DFT results

Task: estimate the GGA-PBE result for NaLi$_2$Co$_3$O$_6$ (C2/m, No. 12).
Answer: formation energy per atom -1.4 eV per atom